Simulation summary

Sr3Al2As3P [C2], -1.2% uniaxial strain along [100] by DFT-HSE06 (remark: without LO-TO splitting) => highest phonon wavenumber at q = 0 (without LO–TO splitting) 393 cm⁻¹
trigonal HfTa2C3 [P-3m1] by DFT-r2SCAN (remark: without LO-TO splitting) => highest phonon wavenumber at q = 0 (without LO–TO splitting) 710 cm⁻¹